DFT results

With r2SCAN+U, we obtain for Sr$_3$CoRuO$_6$ (C2/c) a Sr RMS displacement per axis at 0 K of 0.038 Å, a Co RMS displacement per axis at 0 K of 0.044 Å, a Ru RMS displacement per axis at 0 K of 0.030 Å and an O RMS displacement per axis at 0 K of 0.058 Å.
Calculations on orthorhombic monostrontium ruthenate with DFT-r2SCAN (remark: without LO-TO splitting) yield a highest-frequency Γ mode without LO–TO splitting of 627 1/cm.